First-principles data

Formula  Symmetry  Case  Method  Remark  Result
Sn2AuNi5  Amm2  -  optB88-vdW  -  density of states within about 0.2 eV of the Fermi level 0.614 states/eV per atom
ordered SnS1.5Se0.5  P-1  under biaxial strain of +1.6% in the (100) plane, other dimensions fixed  rVV10  without LO-TO splitting  highest zone-center phonon 290 cm⁻¹
V4W  R-3m  -  DFT-PBEsol  -  phonon-limited resistivity at 300 K 19 μΩ cm
CuV2ZrN  P4/mmm  -  DFT-HSE06  -  formation energy -0.6 eV per atom